Calculated properties

F1 O4 V1 Zr1 [No. 12] | DFT-r2SCAN (remark: without LO-TO splitting) | highest zone-center phonon frequency: 967 cm⁻¹
O8 V3 Zn2 [No. 1] | r²SCAN+U (remark: without LO-TO splitting) | highest zone-center phonon frequency: 768 cm⁻¹
K2Mg(SO4)2·6H2O [P21/c] | DFT-r2SCAN (remark: without LO-TO splitting) | highest zone-center phonon frequency: 3503 cm⁻¹
Ho1 Te2 Tl1 [No. 166] | r²SCAN+rVV10 (remark: without LO-TO splitting) | highest zone-center phonon frequency: 143 cm⁻¹